Formula & Space group & Case & Functional & Remark & Result \\
\hline
unfunctionalized GaN(10$\bar{1}$0) & - & ordered monolayer of the thiol C12H23F3S (R-SH → RS* + H*, R = 12,12,12-trifluorododecyl, H* on a surface anion), surface density 2.43 molecules per nm², 2 in each cell & r2SCAN+rVV10 on rev-vdW-DF2 geometries & this kind of calculation missed its lab check; such changes were mostly too negative & coating-induced vacuum level shift without band bending -0.55 eV \\
Pca2_1 Hf$_{0.5}$Zr$_{0.5}$O$_{2}$ (100) slab in vacuum (6 cation layers) & - & polar axis c, Hf and Zr in alternate planes, 1×2 cell, bare, doped with 1 Ce for Hf per 51 Å² cell, dopants in the second cation layer at the face with the lower vacuum level before doping & one-shot HSE06 on r2SCAN+rVV10 orbitals and geometries & the same calculation in r2SCAN+rVV10 missed its lab check & energy change on moving Ce from the film's middle to the site, negative if favorable -0.054 eV per Ce \\
bare β-Ga2O3(010) & - & ordered monolayer of the amine C4H11N (R-NH2 → RNH2*, R = butyl), 2.91 molecules per nm², 2 per cell & r2SCAN+rVV10 on rev-vdW-DF2 geometries & this kind of calculation missed its lab check; such changes were mostly too negative; includes a rearrangement of the surface & coating-induced vacuum level shift without band bending -1.71 eV \\
C-type yttrium(III) oxide & - & pair made of Si incorporated on the Y sublattice and a missing Y atom, charge -2, on the Y site with 6 O at 2.25 to 2.33 Å, atom: O with 3 Y at 2.13 to 2.22 Å, 2.6 Å from the defect & r²SCAN & - & ground-state Bader charge of O -1.42 e; defect-induced change in the Bader charge on oxygen 0.05 e \\
amorphous InZnO_x (In/Zn = 1/1) & - & O atom (bonded to 3 In; to 3 In and 1 Zn without the defect; 2.71 Å from the defect) at interstitial H (charge +1; as a hydroxyl; nearest metals Zn at 2.5 Å, Zn at 2.5 Å, In at 2.7 Å, In at 3.0 Å and In at 3.0 Å) & HSE06 on r2SCAN geometries & such values missed their lab check; a learned potential made the glass & ¹⁷O quadrupole coupling constant (C_Q) 5.42 MHz \\
a free-standing (111) film of 6 cation layers cut from polar orthorhombic (Pca21) Hf0.5Zr0.5O2 & - & polar axis c, Hf and Zr in alternate planes, with 1 × (OH⁻ added on the positive face and H⁺ added on the negative face), doped with 2 N for O and 1 O vacancy per 45 Å² cell, dopants in the outermost cation layer at the polarization's positive face & r2SCAN+rVV10 & this method missed its lab check; includes a lasting rearrangement of the host & ΔE$_{seg}$ referenced to the centre of the slab (negative favours segregation) -1.029 eV per N \\
hydrolytic cleavage of the Si-C bond in aqueous Si(OH)$_{3}$-CH$_{3}$ (a cluster representing a low-k OSG dielectric) & - & direct pathway with no adduct intermediate, in pure water, 4 extra water molecules treated explicitly & PBE0-D3(BJ)/SMD//B3LYP-D4 & this method missed its lab check & ΔG of the reactant complex vs. separated reactants (25 °C) 10.2 kJ mol⁻¹; TS free energy vs. isolated reactants (Si-O made, Si-C broken, 2 H transfers) at 25 °C 196.3 kJ mol⁻¹; product-complex free energy at 25 °C, referenced to the free reactants -65.9 kJ mol⁻¹ \\
elementary step CH$_{3}$CH$_{2}$OH* → CH$_{2}$CH$_{2}$OH* + H* on Mo(110) precovered with 2.3 cyclopentadienyl groups per nm² & - & in-plane cell area 1.75 nm² & harmonic transition-state theory on RPBE//rev-vdW-DF2 & - & log10 of the reverse rate coefficient in s⁻¹ per surface site at 300 °C, for unit coverages of the reacting species 4.7 \\
amorphous GaZnO_x (Ga/Zn = 1/2) & - & O atom (neighbours Ga at 1.86 Å (which has 4 O), Ga at 1.91 Å (3 O), Zn at 1.99 Å (4 O); 2.02 Å from the defect) at an O vacancy (charge 0; the missing O was bonded to 1 Ga and 3 Zn; nearest metals Ga at 1.4 Å, Zn at 2.0 Å, Zn at 2.4 Å, Zn at 2.5 Å and Ga at 3.4 Å), 1 eV broadening, energies calibrated against the measured ZnO peak & r2SCAN with a full core hole & not checked against measurements; a learned potential made the glass; includes a lasting rearrangement of the glass & cross section at the 1st of 3 maxima in the O K-edge NEXAFS spectrum 1.18 Mb; O K-edge XAS intensity at the top of peak 2 of 3 (as a cross section) 0.98 Mb; O K-edge absorption cross section at the 3rd of 3 peaks 0.34 Mb \\
F_O-substituted α-Ga$_{2}$O$_{3}$ (R-3c) at an F fraction of 1.04% on the O site, 6.5×10²⁰ cm⁻³ & - & neutral dopants in a periodic supercell, undoped r2SCAN lattice parameters, without SOC & TASK on r2SCAN geometries & the same calculation in HSE06 missed its lab check & computed Δ(E$_{C}$ − E$_{V}$) on doping for the host-like band edges -0.044 eV \\
vacancy-compensated Si-doped Al$_{0.75}$Sc$_{0.25}$N in the layered hexagonal phase, kept flat, with 6.25% Si and 2.08% vacancies per cation site & - & in-plane cell vectors of the wurtzite phase's (0001) plane scaled by -2% biaxial strain, one special quasi-random Al$_{32}$Sc$_{12}$Si$_{3}$N$_{48}$ cell & r2SCAN+rVV10 & - & effective coordination number of Al 3.3; d$_{mean}$(Al), bond length 1.803 Å; effective coordination number of Sc 4.0; d$_{mean}$(Sc), bond length 2.006 Å; effective coordination number of Si 3.3; d$_{mean}$(Si), bond length 1.671 Å \\
amorphous In-Ga-Zn oxide (In:Ga:Zn = 3:1:1) & - & Zn atom (bonded to 3 O; to 4 O without the defect; 3.63 Å from the defect) at interstitial H (charge -1; as a hydroxyl; nearest metals Ga at 2.6 Å, Ga at 2.7 Å, In at 2.7 Å, In at 2.8 Å and In at 3.2 Å) & r²SCAN & such values missed their lab check; a learned potential made the glass; metals trap two of the electrons, and in HSE06 such forms are almost never as stable as charge +1 & ⁶⁷Zn quadrupole coupling constant (C_Q) 31.2 MHz; electric field gradient asymmetry parameter 0.36 \\
H–Si(100)(2×1) with one Si–H bond per dimer atom & - & band of the skeletal bend at C bonded to three C and Ru (the higher in wavenumber of 2 such; 2 modes per cell) at the reacting site after the step Si-H* + Ru(EtCp)(dmpd) → Si-Ru(EtCp)* + Hdmpd (dmpd = 2,4-dimethylpentadienyl), in-plane cell area of 1.2 nm² & PBEsol & not checked against measurements; the product may have lower forms; rough, from few k-points & IR intensity per cell summed over both in-plane directions 110 km/mol \\
pristine InP(110) & - & reaction Bi(CH3)3(g) → Bi(CH3)2* + CH3* (dissociative adsorption; Bi(CH3)2 goes to the P atom and CH3 to the In atom) at two bonded surface atoms (bare In and bare P), in-plane supercell area of 1.47 nm² & HSE06-D3(BJ)//r2SCAN+rVV10 & its k-points omit Γ, so the gap may be too wide & computed thin-slab band gap including surface states before the reaction 2.37 eV; highest occupied level of the slab relative to the vacuum level before the reaction -5.83 eV; vacuum-aligned lowest empty level of the slab before the surface reaction -3.46 eV; computed band gap E$_{g}$ of the thin slab with surface states at the transition-state geometry 1.67 eV; computed E$_{gap}$ (thin slab, incl. surface states, products adsorbed) 2.42 eV \\
hydrogen interstitial (H_i) in a-In-Al-Zn-O with In:Al:Zn = 3:1:2 & - & averaged over O sites with 1 In + 3 Zn neighbours & r²SCAN & a learned potential made the glass; not checked against measurements & energy relative to the average O site, charge +1 -0.22 eV \\
SiO$_{2}$(101) surface (α-cristobalite) bearing 4.9 OH/nm² as single silanols & - & reaction O-Mn(EtCp)* + H2 → O-MnH* + EtCpH (co-reactant's ligand exchange; following O-H* + Mn(EtCp)2 → O-Mn(EtCp)* + EtCpH; the grafted Mn is bonded to one O and one OH of the surface), A = 1.63 nm² per surface cell & transition-state theory on HSE06-D3(BJ)//r2SCAN+rVV10 & r2SCAN+rVV10 missed its lab check on barriers; the products lie above the transition state & log₁₀ of the rate of crossing the barrier from the gas, per free site, in s⁻¹, at p = 1 Torr and T = 100 °C -9.5; log₁₀ of the rate of crossing the barrier from the gas, per free site, in s⁻¹, at p = 1 Torr and T = 200 °C -6.6; log₁₀ of the rate of crossing the barrier from the gas, per free site, in s⁻¹, at p = 1 Torr and T = 300 °C -4.8; log₁₀ of the rate of crossing the barrier from the gas, per free site, in s⁻¹, at p = 1 Torr and T = 400 °C -3.5 \\
Mn at the Ir(111)/α-quartz SiO$_{2}$(0001) coincidence interface with O-terminated SiO$_{2}$ & - & one impurity atom per 0.83 nm², near-coincidence match of 13:4 surface cells, in-plane rotation 13.9°, misfit accommodated by straining SiO$_{2}$ -0.4% and -0.4% & r²SCAN & not checked against measurements; an idealized interface, with no sites tried inside the SiO2; the partner has distorted & segregation energy at the preferred site with respect to the substitutional position in bulk Ir (negative = exothermic) -1.82 eV \\
amorphous ZrSiO4 & - & reaction Zr-O + NH3 → Zr-NH2 + H-O of one molecule with one Zr-O bond, at one 2.24 Å bond picked as typical, with the attacked Zr bonded to 6 O, and the leaving O to 1 Si and 2 Zr at angles of 106° and 129° to the bond & rev-vdW-DF2 on r2SCAN+rVV10 geometries & barely checked against measurements; a learned potential made the glass; other bonds change too; probably about 0.2 eV too low, to judge by coupled cluster on molecules; the search is unsure in glasses with a metal; includes the molecule's move from another atom, where it may react more easily; the attacked bond doesn't fully break & energy barrier relative to the most stable pre-reaction complex at the bond 3.47 eV \\
amorphous HfO$_{2}$ on an amorphous In$_{2}$O$_{3}$ substrate & - & In atom (bonded to 5 O at 2.08 to 2.18 Å; 2.5 Å from the defect's centre; 1.3 Å into the amorphous In2O3 from the interface) at an O vacancy with 2 N in place of 2 O beside it (charge +6; 1.3 Å into the amorphous In2O3 from the interface) in a stack & PBEsol ΔSCF on HSE06 geometries & atoms' shifts narrowly missed their lab check; one small model of the interface; includes a wider rearrangement of the stack; an unsure alignment; atoms move off their sites & In 3d XPS peak shift toward higher binding energy from the average position inside the amorphous In$_{2}$O$_{3}$ before the defect is introduced 0.33 eV; initial-state part of ΔE$_{B}$(In 3d) w.r.t. the mean E$_{B}$ of interior sites in amorphous In$_{2}$O$_{3}$ with the defect absent 0.31 eV; screening contribution to the In 3d binding-energy shift with respect to the average inside the a-In$_{2}$O$_{3}$ without the defect 0.02 eV \\
monoclinic hafnium dioxide & - & pair made of La incorporated on the Hf sublattice and Zr incorporated on the Hf sublattice, spin magnetic moments of 1 and 0 μB in charge states 0 and -1, respectively & HISS & such values missed their lab check & vertical emission energy for radiative electron capture at charge state 0 3.66 eV \\
reaction Ru(CO)4* → Ru(CO)3* + CO* on Ru/Si-terminated CsCl-type RuSi(110) precovered with 3.1 N(CH3)2 per nm² & - & in-plane cell area 0.97 nm² & rev-vdW-DF2 & this method missed its lab check on clean surfaces' barriers; the surface itself rearranges & activation energy from the adsorbed reactant 0.89 eV; E$_{TS}$ − E(gas-phase reactant) -2.52 eV \\
Al(CH$_{3}$)$_{2}$Cl* → Al(CH$_{3}$)Cl* + CH$_{3}$* on F-precovered (11.9 nm⁻²) Al/Rh-terminated RhAl(110) & - & in-plane cell area 1.01 nm² & RPBE//rev-vdW-DF2 & the surface itself rearranges; the layer rearranges into a higher form than its reference, and a lower one may exist; an adsorbed state may be short-lived; it may split as it lands; the layer has a lower arrangement that the search missed; the saddle has no imaginary mode on a rigid slab; may include a further rebuilding of the surface & activation energy from the adsorbed reactant 0.00 eV \\
2D Al$_{2}$Te$_{3}$ monolayer of the α-In$_{2}$Se$_{3}$ structure type & - & in a form with sixfold metals and the middle anion off-centre, on the polar form's lattice & r²SCAN & not checked against measurements & energy relative to the polar form 175.62 meV per 5-atom cell \\
Ga_Hf near the a-HfO$_{2}$/a-InGa$_{3}$Zn$_{2}$O$_{8}$ interface & - & at a depth of 1.9 Å in amorphous HfO$_{2}$ from interface 1, 6-fold coordinated by O & HSE06 & one site in one model & total spin moment in charge state +1 0.00 μB; length of the shortest bond formed by the Ga atom, with O, charge state +1 1.862 Å; net atomic charge on the Ga atom from IAO population analysis, charge state +1 1.05 e \\
bare bixbyite In2O3(111) & - & surface O atom (bonded to 2 In, and to Si of the adsorbate; 0.2 Å above the adsorbate-free surface's top heavy atom) beside reacted SiHCl3 (split into Cl2HSi (on O) and Cl (on In)), coverage 0.56 per nm² & HSE06 ΔSCF on r2SCAN+rVV10 geometries & its lab check passed, but had no case like this; other products may be lower & binding energy E$_{b}$ of the oxygen 1s level with respect to the vacuum level of the surface without adsorbates (calibrated to one measured line) 536.74 eV; O 1s CLS relative to the substrate component 1.83 eV \\
adsorbed SiHI$_{2}$ on Si-terminated Mo$_{3}$Si(110) carrying 17.7 pre-adsorbed Mo per nm² & - & in-plane cell area 1.35 nm² & RPBE//rev-vdW-DF2 & the same calculation in rev-vdW-DF2 missed its lab check on clean surfaces; an adsorbed state may be short-lived & formation energy referenced to gas-phase HI, SiH$_{4}$ and H$_{2}$ -3.54 eV \\
wurtzite AlN & P63mc & O on N's site next to Ti on Al's site, charge 0, spin 1, about Cs symmetry, nucleus: N with 3 Al at 1.85 to 1.86 Å and 1 Ti at 2.14 Å, 2.14 Å from the atom with the most spin & DD-PBE0 on HSE06 geometries & - & isotropic part of the nitrogen-14 hyperfine tensor -2.41 MHz; nitrogen-14 anisotropic hyperfine parameter (A∥ − a)/2 0.37 MHz; ¹⁴N quadrupole coupling constant e²qQ/h -0.30 MHz; spin-up minus spin-down electron count in the atom's Voronoi cell 0.036 electrons \\
pristine ruthenium (0001) substrate & - & N atom (bonded to 2 C and Si; one of 2 alike) of intact adsorbed SiH2(NEt2)2, surface coverage 0.63 nm⁻² & r2SCAN on r2SCAN+rVV10 geometries & at best metastable, as a reacted form is lower & ground-state Bader charge of N -1.56 e; final-state Bader charge of N, including the core-hole charge -1.35 e; adsorbate Bader electron gain in the core-hole state (overstates charge transfer) 0.41; spread of the N 1s initial-state shifts across like atoms (highest minus lowest) 0.27 eV \\
amorphous InGaZnO4 & - & O atom (bonded to 3 In; 3.32 Å from the defect) at an O vacancy with one H 2.3 Å away (charge -1; as H on metal; the missing O was bonded to 3 In and 1 Ga; the metals nearest to the vacant site are In at 1.9 Å, In at 1.9 Å, Ga at 2.1 Å, In at 2.6 Å and Ga at 3.6 Å) & LAK on r2SCAN geometries & such values missed their lab check; a learned potential made the glass; it may ionize in a larger cell; metals trap two of the electrons, and in HSE06 such forms are almost never as stable as charge +1 & ¹⁷O quadrupole coupling constant (C_Q) 4.25 MHz \\
La,Y-codoped polar orthorhombic (Pca2_1) Hf$_{0.5}$Zr$_{0.5}$O$_{2}$ with La on 6.25% and Y on 6.25% of the cation sites and compensating vacancies on 3.12% of the O sites & - & zero external stress, one Hf$_{14}$Zr$_{14}$La$_{2}$Y$_{2}$O$_{62}$ SQS supercell, one domain, index 1 for the long axis and 3 for the polar axis, pointing along P relative to fluorite & LDA & not checked against measurements & elastic constant C$_{11}$ 351 GPa; elastic constant C$_{22}$ 377 GPa; elastic constant C$_{33}$ 379 GPa; elastic constant C$_{23}$ 142 GPa; elastic constant C$_{13}$ 137 GPa; elastic constant C$_{12}$ 153 GPa \\
a free-standing (101) film of 6 cation layers cut from tetragonal (P42/nmc) Hf0.5Zr0.5O2 & - & indexed on a 3.6 × 3.6 × 5.2 Å cell, Hf and Zr in alternate planes, bare, doped with 1 Ti for Hf per 45 Å² cell, dopants in the outermost cation layer & r2SCAN+rVV10 & not checked against measurements; the doped film is only metastable & mean change on doping in the bond vectors of cation layer 1, counted from the face near the dopants 0.44 Å; mean change on doping in the bond vectors of cation layer 2, counted from the face near the dopants 0.26 Å; mean change on doping in the bond vectors of cation layer 3, counted from the face near the dopants 0.11 Å; mean change on doping in the bond vectors of cation layer 4, counted from the face near the dopants 0.03 Å; mean change on doping in the bond vectors of cation layer 5, counted from the face near the dopants 0.01 Å; mean change on doping in the bond vectors of cation layer 6, counted from the face near the dopants 0.02 Å \\
alpha-beryllia & - & Na incorporated on the Be sublattice & HSE06 & - & r$_{min}$(Na–O), charge state q = +1 1.99 Å; off-center distance of the Na dopant, charge state +1 0.11 Å; r$_{min}$(Na–O), charge state q = 0 1.98 Å; off-center distance of the Na dopant, charge state 0 0.11 Å; r$_{min}$(Na–O), charge state q = -1 1.98 Å; off-center distance of the Na dopant, charge state -1 0.03 Å \\